Within r2SCAN meta-GGA, diffusion of interstitial H in trigonal Ni-Al compound Ni₂Al₃ in P3̄m1 (at the top of the highest barrier on the 3D diffusion pathway, 2 Al and 2 Ni neighboring H) is found to have a nearest H–Al separation of 1.69 angstrom, a nearest H–Ni separation of 2.01 angstrom, a shortest distance from H to any Al site of the undistorted host lattice of 1.41 angstrom and a jump length λ of the hydrogen atom of 1.84 angstrom.

Within HSE06 hybrid DFT, an O atom (bonded to 1 H at 0.96 Å, 1 Si at 1.67 Å and 1 Hf at 2.23 Å; bonded to the added H; 1.6 Å into the amorphous SiO2 from the interface) at interstitial H (charge +1; 2.1 Å into the amorphous SiO2 from the interface) in a stack of amorphous HfO2 on amorphous SiO2 (remark: one small model of the interface) is found to have a ground-state intrinsic atomic orbital charge q_IAO of O of -0.78 e.

Within r²SCAN+rVV10, 4-atom Cu cluster on α-cristobalite SiO₂(101) with 4.9 F per 100 Å² (lowest-lying isomer found, unreacted with the support) (remark: this method missed its lab check) is found to have an E_b/n relative to isolated adatoms (positive = attractive) of 1.69 eV, a binding energy of one atom to the rest of the adsorbed cluster, relative to an isolated adatom (positive if bound) of 2.67 eV, a per-atom energy with the bulk metal as zero of 2.22 eV, an average energy per atom needed to remove all atoms of the cluster from the surface to vacuum as free atoms of 1.92 eV and a splitting energy into 2-atom + 2-atom adsorbed clusters of 1.82 eV.

A Ru atom (in O4Ru; bonded to 4 O, and to Si of the surface) of reacted RuO4 (split into Ru (on Si) and 4 × O (on Si)) on silicon (100) surface in the 2×1 reconstruction with one chlorine atom bonded to each dimer atom (coverage 0.85 × 10¹⁴ cm⁻²) was studied in r²SCAN+rVV10 (remark: other products may be lower), where its d_min(Ru–O) equals 2.17 angstrom, its longest Ru–O bond length equals 2.26 angstrom, its d(Ru–Si_surf) equals 2.42 angstrom and its vertical offset Δz from the highest non-H atom of the pre-adsorption surface equals -2.1 angstrom.

Within r2SCAN meta-GGA, a Ga atom (bonded to 4 O and 1 H; to 4 O without the defect; 1.86 Å from the defect) at an O vacancy holding one H (charge +1; as H on metal; the missing O was bonded to 1 Ga and 2 Zn; nearest metals Zn at 1.9 Å, Zn at 2.1 Å, Ga at 2.1 Å, Zn at 2.8 Å and In at 3.3 Å) in InGaZnO₄ in the amorphous state (remark: such values missed their lab check; a learned potential made the glass; includes a lasting rearrangement of the glass) is found to have a ⁷¹Ga C_Q of -16.8 MHz and a quadrupole asymmetry parameter η of 0.67.

Vacancy-assisted Ag migration in orthorhombic titanium disilicide (TiSi₂) in Fddd (substitutional on the Ti site, paired with V_Ti, lattice parameters a < b < c) was studied in PBEsol on r²SCAN geometries (remark: not checked against measurements), where its solute–vacancy binding enthalpy at 0 K (positive when the pair is bound) equals 0.44 eV.

Ti_Si in ScSi(010) (Sc-terminated, site depth 0.4 Å) (axes c < a < b) was studied in rev-vdW-DF2 (remark: this method missed its lab check on pure metals; magnetic, but relaxed without spin; reference state: run without spin, though it may be magnetic), where its E_segr from a like site at 5.4 Å depth to this site (negative if exothermic) equals -0.31 eV.

An O atom (bonded to H and O, and to Hf of the surface; donating an H bond to O) of intact adsorbed H2O2 on a-HfO₂ functionalized with OH at 6.7 groups/nm² (coverage 0.84 × 10¹⁴ cm⁻²) was studied in HSE06 ΔSCF on r²SCAN+rVV10 geometries (remark: not checked against measurements; one small patch, and a learned potential made the glass; less sure, as electrons probably drifted into a level that the hole pulls down), where its O 1s XPS chemical shift vs. O bonded to both H and O in the free H₂O₂ molecule equals -2.56 eV.